Task: estimate the HSE06 result for Er on Ga's site in β-Ga2O3 (C2/m) (octahedral Ga site, neutral).
Answer: minimum principal value of the onsite force-constant tensor Φii of the erbium atom 14.9 eV/Å², Er self-force constant in the principal direction of intermediate stiffness 20.8 eV/Å² and on-site IFC of Er (stiffest axis) 24.0 eV/Å²

Task: estimate the r²SCAN molecular dynamics result for one impact of a neutral 15 eV Ar atom on single layer of MoS2 (normally incident on a substrate at 0 K, aimed 0.1 Å off the center of the widest hollow among the outermost atoms, along a line 1.73 and 1.87 Å from two top-layer sulfur atoms, depths from the outermost substrate atom, negative on the vacuum side) (remark: one trajectory, not a mean).
Answer: lattice kinetic energy of the slab at time 78.1 fs 2.94 eV, lattice kinetic energy of the slab at time 93.9 fs 3.02 eV, lattice kinetic energy of the slab at time 106.7 fs 3.69 eV, lattice kinetic energy of the slab at time 119.1 fs 3.20 eV and lattice kinetic energy of the slab at time 161.2 fs 5.15 eV

Task: estimate the r²SCAN+rVV10 result for atomic F adsorbed on α-cristobalite SiO2(101) with 4.9 single silanols per nm² (coverage 0.61 per nm², reacted: HF (with H from the surface, unbound)) (remark: this method missed its lab check; other products may be lower).
Answer: reactive adsorption energy E_ads vs. gas-phase adsorbate (more negative = stronger binding) -1.18 eV

Task: estimate the rev-vdW-DF2 result for BHCl on Rh(111) (remark: this method missed its lab check).
Answer: reaction energy to form it from the gases BH3, HCl and H2 -2.46 eV

Q: What does r²SCAN on HSE06 geometries give for a N–C defect pair (NO–CO) in m-hafnia (charge 0, spin 1/2, on the O site with 4 Hf at a mean 2.20 Å and the O site with 3 Hf at a mean 2.08 Å, about C1 symmetry, nucleus: Hf with 6 O at 2.02 to 2.36 Å and 1 C at 2.31 Å, 2.31 Å from the atom with the most spin) (remark: this charge is never the stable one)?
A: The Voronoi spin population of the atom is 0.033 electrons.

Task: estimate the PBE0-D3(BJ)//ωB97X-D3(BJ) result for the gas-phase dissociative ionization e⁻ + BH2(SMe) → BH(SMe) + H⁺ + 2 e⁻ (remark: not checked against measurements).
Answer: thermochemical threshold Eth(0 K) 17.87 eV

Task: estimate the rev-vdW-DF2 result for Si substituting for Mo at the coincidence interface of tetragonal MoSi2(110) with two sheets of graphene (0.71 nm² per antisite atom, surface-cell ratio 4:13, rotation angle 13.9°, 2.1% and 1.8% strain applied to graphene) (remark: not checked against measurements; an idealized interface, with no sites tried inside the graphene).
Answer: energy of the solute at its most stable segregation site minus that on a substitutional site in bulk MoSi2 -4.26 eV

Task: estimate the r²SCAN ΔSCF on r²SCAN+rVV10 geometries result for a C atom (in C2H6N; bonded to 3 H and N; 1.5 Å above the adsorbate-free surface's top heavy atom) of the adsorbed product of the step SiMe3(NMe2) → SiMe3* + NMe2* on bare monoclinic ZrO2(-111) (coverage 0.75 per nm²) (remark: its lab check passed, but had no case like this; the product may have lower forms).
Answer: C 1s XPS binding energy referred to the vacuum level of the surface before adsorption and calibrated to a single measured peak 289.95 eV

Task: estimate the r²SCAN+rVV10 result for a full inhibitor layer of butanethiol (bound by BuSH + OH* → C4H9S* + H2O) on native-oxide model for ruthenium consisting of a disordered RuO2 layer on Ru(0001) with 3.8 OH per square nanometre (surface cell area 1.57 nm², 3.8 molecules nm⁻²) (remark: its electronic state is in doubt; one patch of a glass that a learned potential made; sensitive to the site).
Answer: work function 4.12 eV

Q: What does r²SCAN+rVV10 give for a single Zr atom on free-standing graphene with a divacancy whose rim is decorated with one H on each of its 4 atoms (remark: this method missed its lab check)?
A: The transition-state energy for penetration relative to the free atom is -1.97 eV, the transition-state energy for passing through the sheet, relative to bulk Zr is 3.99 eV and the energy of the penetration transition state referenced to the adatom on the pristine sheet is -0.10 eV.

Task: estimate the r²SCAN+SOC + Boltzmann transport with a constant relaxation time result for La3Pd5Si (Imma) (r2SCAN structure, axes a < c < b) (remark: the same calculation in r2SCAN missed its lab check on Hall coefficients for a constant mean free path).
Answer: ordinary RH at 295 K (H ∥ a, low-field limit, negative if electron-like) -14.5 ×10⁻¹⁰ m³/C, ordinary Hall coefficient R0 at 295 K in a weak field parallel to b (negative for electron-like carriers) -6.04 ×10⁻¹⁰ m³/C, initial slope dρ_H/dB of the ordinary Hall resistivity at 295 K for B ∥ c (negative if electron-like) -9.52 ×10⁻¹⁰ m³/C and orientation-averaged normal Hall coefficient at 295 K (low field, negative for n-type conduction) -10.0 ×10⁻¹⁰ m³/C

Q: What does PBEsol give for wurtzite Ga0.75Sc0.25N with 16.7% Y on the cation sublattice (no applied stress, one SQS realization with cell contents Ga28Sc12Y8N48) (remark: not checked against measurements)?
A: The a-axis length is 3.391 Å and the lattice constant c is 5.188 Å.

Task: estimate the r²SCAN ΔSCF result for an In atom (with a share of the trapped electrons; neighbours O at 2.32, 2.37 and 2.51 Å; nearest metal Zn at 3.05 Å; 3.56 Å from the defect) at interstitial H (charge -1; as a hydroxyl; nearest metals Ga at 2.4 Å, In at 2.6 Å, Ga at 2.7 Å, Zn at 2.8 Å and In at 3.3 Å) in amorphous InGaZnO4 (remark: not checked against measurements; a learned potential made the glass; it may ionize in a larger cell; metals trap two of the electrons, and in HSE06 such forms are almost never as stable as charge +1; without the cell's charged background, about 0.2 eV higher per unit of positive charge).
Answer: indium 3d core-level binding energy minus its mean value in the film without defects -0.31 eV

Task: estimate the PBE0-D3(BJ)//ωB97X-D3(BJ) result for the gas-phase dissociative ionization e⁻ + Si(CF3)F2 → SiF2 + CF3⁺ + 2 e⁻ (remark: not checked against measurements).
Answer: thermochemical threshold Eth(0 K) 10.56 eV

Task: estimate the r²SCAN+rVV10 result for the reaction toluidine → C7H8N* + H* (by N-H scission, opening one of the surface's Si-N bonds; toluidine = p-toluidine) on a-Si3N4 with an areal density of 4.3 per nm² for NH2 and 4.3 per nm² for NH (simulation cell cross-section 1.16 nm²) (remark: one patch of a glass that a learned potential made; the slab has a lower form).
Answer: dTS(H–N) of the bond formed in the reaction 2.03 Å, dTS(N–Si) of the bond formed in the reaction 1.96 Å, N–H separation at the saddle point for the bond that breaks 1.03 Å, N–Si separation at the saddle point for the bond that breaks 2.64 Å, lower bound on the imaginary frequency of the transition state 106 cm-1 and ΔE_ZPE of the transition state with respect to the isolated reactants 0.06 eV

Q: What does HSE06 on r²SCAN geometries give for an In atom (bonded to 6 O at 2.05 to 2.45 Å) in amorphous multicomponent oxide with In, Ga and Zn cations in a mole ratio of 2:1:1 (defect-free quenched configuration #6) (remark: such values missed their lab check, which had only other elements; a learned potential made the glass)?
A: The C_Q (e²qQ/h) of ¹¹⁵In is -268 MHz.

Task: estimate the transition-state theory on optB88-vdW//r²SCAN+rVV10 result for the reaction MoCl5 → MoCl5* (between the inhibitors) at a full inhibitor layer of aniline (bound by aniline → C6H6N* + ½ H2; 4.5 per nm²) on clean TiN(100) surface (supercell area 1.78 nm², p_gas = 10 Pa) (remark: not checked against measurements; from a constrained structure, not a true saddle; its electronic state is in doubt; the adsorbed precursor is ionized, so this holds only at about one per cell; the product can fall back, so it assumes a further step that takes 1 s; the top may be a constrained point on the way into the layer; with estimated vibrations).
Answer: log10 of the site-normalized net reaction rate in s⁻¹ at 250 °C, with competing channels neglected -4.4, log10 of the site-normalized net reaction rate in s⁻¹ at 400 °C, with competing channels neglected -5.2 and log10 of the site-normalized net reaction rate in s⁻¹ at 550 °C, with competing channels neglected -7.0

Q: What does RPBE//rev-vdW-DF2 give for the reaction Co(iPr-amd)2* → Co(CH3CH(CH3)NC(CH3)NC(CH3)CH3)(iPr-amd)* + H* on Co/Si-terminated CoSi(100) (iPr-amd: N,N'-diisopropylacetamidinate) (remark: this method puts whole depositions too far uphill; close to its periodic image, so may depend on the cell's size; may be bound too weakly, as this method favours another spin)?
A: The reaction energy relative to isolated adsorbed species, without coadsorbate interactions is 0.74 eV.

Q: What does r²SCAN with semicore states give for an O atom (bonded to 3 In and 1 Ga at 2.05 to 2.29 Å) in amorphous multicomponent oxide with In, Ga and Zn cations in a mole ratio of 4:1:1 (defect-free quenched configuration #1) (remark: such values missed their lab check; a learned potential made the glass)?
A: The ¹⁷O quadrupolar coupling constant C_Q is -1.76 MHz.

Task: estimate the optB88-vdW//r²SCAN+rVV10 result for the reaction [CH3S]* + HfCl4 → Cl* + [CH3S]HfCl3 at a full inhibitor layer of methanethiol (bound by MeSH → CH3S* + ½ H2; 6.3 per nm²) on pristine Ru(0001) (simulation cell cross-section 1.57 nm²) (remark: not checked against measurements; the separated products may be too high).
Answer: reaction energy from the separated reactants to the separated products 1.27 eV

Task: estimate the transition-state theory on optB88-vdW//r²SCAN+rVV10 result for (cyclopentadienyl)tris(dimethylamido)hafnium adsorbed on a full inhibitor layer of butylphosphonic acid (bound by BuPO3H2 → PC4H10O3* + ½ H2; 5.4 per nm²) on bare Cu(111) (1.48 nm² cell, gas at 10 Pa) (remark: not checked against measurements; with estimated vibrations).
Answer: log10 of the equilibrium fractional coverage by the intact molecule at 250 °C, ignoring reactions -8.7

Task: estimate the RPBE//rev-vdW-DF2 result for I loss from SiIN(C(CH3)(NCH3))(CH3)* to give SiN(C(CH3)(NCH3))(CH3)* + I* on the Ni/Si-terminated (111) facet of NiSi (remark: the surface itself rearranges).
Answer: intrinsic activation energy of the surface step, from the adsorbed reactant 0.28 eV

Task: estimate the detailed balance with unit sticking on optB88-vdW//rev-vdW-DF2 result for Mo(PhMe)2 adsorbed on Mo(110) (remark: the same calculation in rev-vdW-DF2 missed its lab check on binding energies).
Answer: log₁₀ of the desorption rate coefficient in s⁻¹ at 200 °C -3.8, log₁₀ of the desorption rate coefficient in s⁻¹ at 300 °C -0.1 and log₁₀ of the desorption rate coefficient in s⁻¹ at 400 °C 2.4

Task: estimate the HSE06 result for a Si dangling bond (backed by three O) near the interface of nitrided SiO2 on Si0.75Ge0.25(110) strained to Si (z = 6.1 Å into amorphous SiO2, with z = 0 at interface 1) (remark: one site in one model).
Answer: net spin polarization N↑ − N↓ in charge state +1 0.00 μB, shortest interatomic distance from the Si atom to a bonded neighbour, O, charge state +1 1.542 Å and IAO charge of the Si atom, charge state +1 1.92 e